Within DFT (r2SCAN), RbLiZnF6 [P312] (-1.5% uniaxial strain along [0001]) is found to have an energy relative to the unstrained cell of 0.334 meV/atom and a uniaxial stress, positive in tension of -0.464 GPa.
Within GFN1-xTB (tight binding), zinc-blende SiGe [F-43m] (+3.6% shear strain between [001] and [110]) is found to have an energy relative to the unstrained cell of 4.510 meV/atom and a shear stress of 1.746 GPa.
Within BEEF-vdW, monoclinic Bi2GaInS2 [Cm, no. 8] (sheared by +3.38% between the [001] and [010] axes) is found to have an energy relative to the unstrained cell of 1.643 meV/atom and a shear stress of 0.486 GPa.
rhombohedral InScN2 [R3m, no. 160] (-0.5% equibiaxial strain in (0001)) was studied in DFT (LDA), where its energy relative to the unstrained cell equals 0.640 meV/atom and its mean in-plane stress, positive in tension equals -1.420 GPa.
trigonal SnPb2Se2Te [P-3m1, no. 164] (+1.5% equibiaxial strain in (10-10)) was studied in DFT (PBEsol), where its energy relative to the unstrained cell equals 3.242 meV/atom and its mean in-plane stress, positive in tension equals 1.167 GPa.
Within DFT (r2SCAN), Pb2CdS2Se [Cm] (+1% biaxial strain in the (001) plane) is found to have an energy relative to the unstrained cell of 1.059 meV/atom and a mean in-plane stress, positive in tension of 0.624 GPa.
orthorhombic SnNaBr3 [Cmc21, no. 36] (+1% equibiaxial strain in (010)) was studied in rVV10, where its energy relative to the unstrained cell equals 0.493 meV/atom and its mean in-plane stress, positive in tension equals 0.242 GPa.
Within Tersoff (force field), GeSi2 [P-3m1] (-3% biaxial strain in the (0001) plane) is found to have an energy relative to the unstrained cell of 25.16 meV/atom and a mean in-plane stress, positive in tension of -6.657 GPa.
Within DFT (r2SCAN), orthorhombic CaS3 [Aea2, no. 41] (-2.25% equibiaxial strain in (001)) is found to have an energy relative to the unstrained cell of 4.885 meV/atom and a mean in-plane stress, positive in tension of -1.530 GPa.
Within DFT (r2SCAN), zinc-blende InP (sheared by +3.6% between the [110] and [001] axes) is found to have an energy relative to the unstrained cell of 4.779 meV/atom and a shear stress of 1.650 GPa.
Within optPBE-vdW, trigonal Sn3TiS3Se5 [P3m1, no. 156] (+0.8% [1-100] uniaxial strain) is found to have an energy relative to the unstrained cell of 0.261 meV/atom and a uniaxial stress, positive in tension of 0.708 GPa.
Within SOGGA, zinc-blende ZnSe [F-43m] (-3% uniaxial strain along [001]) is found to have an energy relative to the unstrained cell of 3.129 meV/atom and a uniaxial stress, positive in tension of -1.341 GPa.
zinc-blende GaSb [F-43m] (-1% biaxial strain in the (001) plane) was studied in DFT (PBEsol), where its energy relative to the unstrained cell equals 1.463 meV/atom and its mean in-plane stress, positive in tension equals -0.859 GPa.
ZrAl2 [P6/mmm] (-4.5% uniaxial strain along [1-100]) was studied in DFT (PBEsol) (remark: doubtful), where its energy relative to the unstrained cell equals 22.93 meV/atom.
Within DFT (PBEsol), rhombohedral IrKS2 [R3m, no. 160] (+1.5% [0001] uniaxial strain) is found to have an energy relative to the unstrained cell of 0.972 meV/atom and a uniaxial stress, positive in tension of 1.220 GPa.
Within DFT (PBEsol), cubic AgLuFr2Br6 [Fm-3m, no. 225] (+1.5% [110] uniaxial strain) is found to have an energy relative to the unstrained cell of 0.584 meV/atom and a uniaxial stress, positive in tension of 0.369 GPa.
Within DFT (r2SCAN), orthorhombic KRbBr2F2 [Cmcm, no. 63] (+1.5% equibiaxial strain in (100)) is found to have an energy relative to the unstrained cell of 1.877 meV/atom and a mean in-plane stress, positive in tension of 0.758 GPa.
Within DFT (LDA), MgCdSSe [P3m1] (-1.5% biaxial strain in the (0001) plane) is found to have an energy relative to the unstrained cell of 3.300 meV/atom and a mean in-plane stress, positive in tension of -1.414 GPa.
Within DFT (r2SCAN), cubic diamond (C) (-1.5% equibiaxial strain in (110)) is found to have an energy relative to the unstrained cell of 10.38 meV/atom and a mean in-plane stress, positive in tension of -20.22 GPa.
Sn2Si3Ge3 [Pm] (+1% uniaxial strain along [001]) was studied in GFN1-xTB (tight binding), where its energy relative to the unstrained cell equals 0.655 meV/atom and its uniaxial stress, positive in tension equals 0.829 GPa.
Ca2MgPAs [Cmc21] (+1.6% biaxial strain in the (010) plane) was studied in DFT (PBEsol), where its energy relative to the unstrained cell equals 3.677 meV/atom and its mean in-plane stress, positive in tension equals 1.514 GPa.
Within DFT (r2SCAN), orthorhombic InHg2KSe4 [I222, no. 23] (sheared by +4.5% between the [100] and [010] axes) is found to have an energy relative to the unstrained cell of 2.726 meV/atom and a shear stress of 0.617 GPa.
tetragonal ZnCdSi2As4 [I-4, no. 82] (+1% equibiaxial strain in (100)) was studied in PET-MAD-S 1.6 (machine-learned potential), where its energy relative to the unstrained cell equals 1.400 meV/atom and its mean in-plane stress, positive in tension equals 0.971 GPa.
trigonal HgZnSeTe [P3m1, no. 156] (+1.5% equibiaxial strain in (001)) was studied in Stillinger-Weber (force field), where its energy relative to the unstrained cell equals 3.114 meV/atom and its mean in-plane stress, positive in tension equals 1.196 GPa.